## W(110)-(2×1) with 0.5 ML of O in threefold hollow sites, surface W atom (bonded to 2 O and 10 W, and to O of the adsorbate; 1.1 Å below the adsorbate-free surface's top heavy atom; one of 2 alike) beside reacted MoO2Cl2 (split into ClMoO2 (on W) and Cl (on W)), adsorption density 0.88 nm⁻²
r²SCAN+rVV10 results
remark: other products may be lower
shortest bond length W-O: 2.03 Å
longest bond length W-O: 2.09 Å
shortest bond length W-W: 2.70 Å
longest bond length W-W: 3.18 Å
bond length W-O (to the adsorbate): 2.19 Å